Compound & Space group & Method & Remark & Result \\
\hline
Zn3Mg2S5 & #44 & evGW0@PBEsol & - & computed band gap Eg 3.95 eV \\
CaBaSeTe & #8 & r2SCANh & doubtful: it includes the strain energy of another functional's geometry & ΔE relative to the R3m configuration 11.88 meV atom⁻¹ \\
Sn3HgPb2S6 & #12 & N12-SX & - & computed direct band gap 0.831 eV; median of the energy distribution of optical transitions 2.978 eV \\
Ge2SiC2 & #12 & PBEsol & - & E_form 0.61 eV per atom \\